Calculated properties

Task: estimate the rev-vdW-DF2 result for WMoS2Se2 (#187) (-2.4% biaxial strain in the (0001) plane).
Answer: strain component in the direction normal to (0001) 1.083 %

Task: estimate the PBEsol result for Fe2Ni5 (#166) (-0.75% biaxial strain in the (11-20) plane).
Answer: average volume per atom 10.5 A^3/atom

Task: estimate the PBEsol result for Y2CoAgBi2 (#160) (+2% biaxial strain in the (0001) plane, other dimensions held).
Answer: mean nearest-neighbour distance 2.765 Å, shortest Ag–X distance (X in the first shell) 2.947 Å and largest Ag–ligand distance in the first coordination shell 2.999 Å

Q: What does rev-vdW-DF2 give for W2Mo2Se7Te (#156)?
A: The average volume per atom is 21.1 A^3/atom.